DFT results

dissociation of adsorbed MoO(NH2)Cl into adsorbed MoO(NH)Cl and H on Mo/N-terminated β-Mo2N(001) by optB88-vdW//rev-vdW-DF2 (remark: the same calculation in rev-vdW-DF2 missed its lab check) => activation barrier from the adsorbed reactant 1.40 eV
surface reaction SiH2N(CH3)2_ads → SiHN(CH3)2_ads + H_ads on single-crystal W(110) by RPBE//rev-vdW-DF2 (remark: not checked against measurements) => reaction energy (each species adsorbed separately) -0.25 eV
unsupported (10-10) slab of corundum-type α-Al2O3 (space group R-3c) containing 12 cation layers, indexed on a 4.8 × 4.8 × 13.0 Å cell, in-plane lattice relaxed, with areas as cut, bare by r2SCAN+rVV10 (remark: not checked against measurements) => effective coordination number in cation layer 1 (counted from the surface, mean of both faces) 3.9, effective coordination number in cation layer 2 (counted from the surface, mean of both faces) 5.0, effective coordination number in cation layer 3 (counted from the surface, mean of both faces) 5.5, effective coordination number in cation layer 4 (counted from the surface, mean of both faces) 5.7, effective coordination number in cation layer 5 (counted from the surface, mean of both faces) 5.9, effective coordination number in cation layer 6 (counted from the surface, mean of both faces) 5.8
one Y atom on free-standing graphene with a divacancy whose 4 rim atoms are replaced by O by RPBE on r2SCAN+rVV10 geometries (remark: the same calculation in r2SCAN+rVV10 missed its lab check) => binding energy (at its deepest site, against the free atom, positive if bound) 3.99 eV, energy relative to the free atom (at the transition state for passing through) -2.08 eV, energy relative to an adatom on the pristine sheet (at its deepest site) -3.04 eV, energy relative to an adatom on the pristine sheet (at the transition state for passing through) -1.13 eV
adsorbed atomic Ti on Si/Ti-terminated TiSi2(001) (C49 structure), ideal cut by PBEsol (remark: not checked against measurements; its lowest form is Ti on Si's site plus Si adatom; uses lower magnetic states in which it wasn't relaxed; this ideal face wouldn't be stable in equilibrium) => effective formation energy (against the bulk, stoichiometric crystal at 300 °C) 1.63 eV
clean AlN(10-10), reacted SiMe3(NMe2) (split into C4H12NSi (on Al and N) and CH3 (on Al)), coverage 1.08 per nm² by r2SCAN on r2SCAN+rVV10 geometries (remark: other products may be lower) => shift of the vacuum level by the adsorbate (relative to the adsorbate-free surface) -0.80 eV
dried non-crystalline SiO2 with strained, surface-exposed Si and free OH at an areal density of 1.4 nm⁻², F atom (in C4F6; bonded to C; F-C 1.31 Å; one of 2 alike) of reacted hexafluorobutadiene (inserted into a surface Si-O bond), coverage 0.69 per nm² by r2SCAN+rVV10 (remark: one small patch, and a learned potential made the glass; the surface is metastable, as it has a lower form; other products may be lower) => height above the adsorbate-free surface's top heavy atom 2.4 Å
amorphous InGaZnO4 (cooled at 3 K/ps), Ga atom (bonded to 4 O; 2.46 Å from the defect) at an O vacancy holding two H (charge +2; as one H on metal and a hydroxyl; the missing O was bonded to 2 In, 1 Ga and 1 Zn; nearest metals Ga at 1.9 Å, Zn at 2.1 Å, In at 2.3 Å, In at 2.5 Å and Zn at 3.3 Å) by LAK on r2SCAN geometries (remark: such values missed their lab check; a learned potential made the glass) => quadrupole coupling C_Q of ⁷¹Ga 19.3 MHz
gas-phase reaction Se(tBu)2 → SeH(tBu) + Me2C=CH2 by CCSD(T)//PBE0-D3(BJ) (remark: not checked against measurements) => reaction enthalpy at 298 K 70.6 kJ/mol
aniline adsorbed on bare Ti(0001), coverage 0.84 per nm², intact by r2SCAN+rVV10 (remark: this method missed its lab check; the slab's magnetism is unchecked; the slab's magnetism is probably much exaggerated) => adsorption energy (negative if bound) -4.08 eV
CaRu2P2 [I4/mmm], r2SCAN structure by LAK + Boltzmann transport with a constant relaxation time (remark: the same calculation in r2SCAN missed its lab check on Hall coefficients for a constant mean free path) => ordinary weak-field Hall coefficient at 295 K (negative if electron-like) (field along a) 3.37 ×10⁻¹⁰ m³/C, ordinary weak-field Hall coefficient at 295 K (negative if electron-like) (field along c) -1.69 ×10⁻¹⁰ m³/C, ordinary weak-field Hall coefficient at 295 K (negative if electron-like) (averaged over directions) 1.68 ×10⁻¹⁰ m³/C
HfCuGa [#194], r2SCAN structure by PBEsol + Boltzmann transport with a constant mean free path (remark: the same calculation in r2SCAN missed its lab check; the lattice has imaginary phonons at 295 K in one or more functionals) => apparent carrier density from the size of the mean Hall coefficient at 295 K 3.02 ×10²² cm⁻³, Hall mobility at 295 K per nm of mean free path 2.02 cm²/(V s)